DFT results

When a Mn–Li defect pair (Mn(Ga)–Li(Ga)) in wurtzite GaN (defect charge -2, total spin 2, approximate point group Cs) is calculated with r²SCAN on HSE06 geometries, the N↑ − N↓ summed over all Ga atoms is 0.13 electrons, the N↑ − N↓ summed over all Li atoms is 0.00 electrons, the N↑ − N↓ summed over all Mn atoms is 3.75 electrons and the N↑ − N↓ summed over all N atoms is 0.12 electrons.
When a W–N defect pair (W(In)–N(O)) in InGaZnO4 (space group P2/m) (Ga and Zn ordered in rows, charge +1, spin 1/2, on the In site with 6 O at a mean 2.19 Å and the O site with 1 Ga and 3 In at a mean 2.15 Å, about Cs symmetry) is calculated with DD-PBE0 on HSE06 geometries (remark: sensitive to the k-mesh), the N↑ − N↓ summed over all Ga atoms is 0.00 electrons, the N↑ − N↓ summed over all In atoms is 0.04 electrons, the N↑ − N↓ summed over all N atoms is -0.04 electrons, the N↑ − N↓ summed over all O atoms is 0.20 electrons, the N↑ − N↓ summed over all W atoms is 0.79 electrons and the N↑ − N↓ summed over all Zn atoms is 0.01 electrons.
We ran PBEsol on HSE06 geometries on a Na–Ga defect pair (Na(Mg)–Ga(Mg)) in periclase (MgO) (defect charge -1, electron spin 1/2, point symmetry close to C_2v) (remark: this charge is never the stable one) and found that its N↑ − N↓ summed over all Ga atoms is 0.32 electrons, its N↑ − N↓ summed over all Mg atoms is 0.16 electrons, its N↑ − N↓ summed over all Na atoms is 0.00 electrons and its N↑ − N↓ summed over all O atoms is 0.52 electrons.
We ran PBEsol on HSE06 geometries on a Li–Ga defect pair (Li(i)–Ga(Si)) in α-quartz SiO2 (space group P3221) (q = +1, S = 1/2, approximately C1 symmetry) (remark: HSE06, which gave the structure, may spread the hole too far) and found that its N↑ − N↓ summed over all Ga atoms is 0.00 electrons, its N↑ − N↓ summed over all Li atoms is 0.00 electrons, its N↑ − N↓ summed over all O atoms is 1.02 electrons and its N↑ − N↓ summed over all Si atoms is -0.02 electrons.
We ran DD-PBE0 on HSE06 geometries on Re incorporated on the Ga sublattice in monoclinic Ga2O3 (+1 charge state, spin-3/2, at the Ga site with 6 O neighbors at an average distance of 2.00 Å, near-Cs symmetry) and found that its N↑ − N↓ summed over all Ga atoms is 0.07 electrons, its N↑ − N↓ summed over all O atoms is 0.61 electrons and its N↑ − N↓ summed over all Re atoms is 2.32 electrons.
When Ge incorporated on the P sublattice in 3C-GaP (q = 0, S = 1/2, approximately C1 symmetry) is calculated with DD-PBE0 on HSE06 geometries (remark: sensitive to the k-mesh), the N↑ − N↓ summed over all Ga atoms is 0.23 electrons, the N↑ − N↓ summed over all Ge atoms is 0.22 electrons and the N↑ − N↓ summed over all P atoms is 0.55 electrons.